Calculated properties

Pd3InAs (space group P1); OFR2; D(E) averaged from about 0.4 eV below to about 0.4 eV above EF: 0.390 states/eV per atom
Y2Pd3RhGe4 (space group P-4m2), Vac(Pd)^× defect (5-fold site), 40-atom supercell, elemental reference states; HSE (remark: doubtful: it includes the strain energy of another functional's geometry); ΔEf: 1.82 eV
MgSc4C2S (space group P-6m2); HSE12; D(E) averaged from about 0.4 eV below to about 0.4 eV above EF: 0.314 states/eV per atom
Bi6Sb3AsSe4 (space group P1); r²SCAN; D(E) averaged from about 0.4 eV below to about 0.4 eV above EF: 0.298 states/eV per atom; E_mix (ref. Bi3Sb2Se2 and Bi3As2Se2, both C2/m): 4.789 meV atom⁻¹
Ca2Au3Ga4Al (space group P-4m2), neutral O interstitial, 30-atom cell; BEEF-vdW; D(E) averaged from about 0.4 eV below to about 0.4 eV above EF: 0.402 states/eV per atom
SrHfO3 (space group R-3c), Nb substituting for Hf, 1 in 6; r2SCAN+D3(BJ) (remark: doubtful: it includes the strain energy of another functional's geometry); substitution energy E_sub: 3.26 eV
Pt3In7 (space group Im-3m); r²SCAN; lattice parameter along the a axis: 9.504 angstrom [experiment: a = 9.42 Å (D8f)]
YIrZn (space group P31m); r2SCAN+SOC; D(E) averaged from about 0.4 eV below to about 0.4 eV above EF: 0.464 states/eV per atom
ZrV3Mo2N6 (space group P3m1), Cr(Mo) defect (site 1 of 2), with 25% chromium; vdW-DF-C09; D(E) averaged from about 0.4 eV below to about 0.4 eV above EF: 0.541 states/eV per atom
BaMg2FeH8 (space group P-3m1); HSE12; calculated widest band gap in the vicinity of the Fermi level: 4.239 eV; calculated ε(lowest unoccupied) − ε(highest occupied): 4.239 eV
TiPdPb (space group F-43m), Vac(Pb)^× defect, 24-atom supercell, elemental reference states; r²SCAN; ΔEf: 4.45 eV
PdZn7 (space group Fm-3m), Al(Zn) defect (next to 12 Zn), substitution level 1/28; r2SCAN+SOC (remark: doubtful: it includes the strain energy of another functional's geometry); substitution energy E_sub: 0.22 eV
Ru2PtNiAl4 (space group P4mm), Mn(Ru) defect (14-fold site), substitution level 1/8; r2SCAN+rVV10; spin polarization ratio near the Fermi energy: -2.29 %; maximum atom-resolved spin moment: 3.463 μB
TiRhPdGa (space group I-4m2); AM05 (remark: doubtful: the average over energy may be far from the value at the Fermi level itself, and can even change the other way); D(E) averaged from about 0.4 eV below to about 0.4 eV above EF: 0.607 states/eV per atom
MnRuNiAl (space group F-43m), Fe(Ru) defect, substitution level 1/8; PBEsol+DMFT; largest paramagnetic-state d-shell local moment at long times: 3.364 μB; maximum instantaneous local moment of a d shell: 3.570 μB
Pt2CuAl3 (space group P-4m2), Vac(Al)^× defect (next to 4 Pt), 24-site supercell; GGA-PBEsol; D(E) averaged from about 0.4 eV below to about 0.4 eV above EF: 0.395 states/eV per atom
Ca2CuFeO3S (space group P4/nmm); SevenNet-l3i5 (machine-learned potential); V/N: 14.0 Å^3/atom
Rh2CoRu5Ni4 (space group Cm); HSE; calculated bandgap: 0.00 eV
HfSnPtSe6 (space group R3), ultrathin sheet, 3-layer; SOGGA; hole effective mass (harmonic mean over directions): 0.303 m0
Ca2CdSb2 (space group Pnma), (010) slab, 4.6 Å thick layer; HISS+SOC (remark: doubtful: it includes the strain energy of another functional's geometry); surface formation energy: 0.72 J/m^2
LiInSi2O6 (space group C2/c); r2SCAN+D3(BJ); ΔHf: -2.69 eV per atom
La4Ir2Rh (space group C2/m); r²SCAN; ΔHf: -0.75 eV per atom
Ti3Mo (space group Imma), (110) slab, 9.0 Å thick layer; r²SCAN; D(E) averaged from about 0.2 eV below to about 0.2 eV above EF: 1.369 states/eV per atom
Li8SnGeO8 (space group Amm2); LDA (remark: doubtful: it includes the strain energy of another functional's geometry); ΔHf: -2.15 eV per atom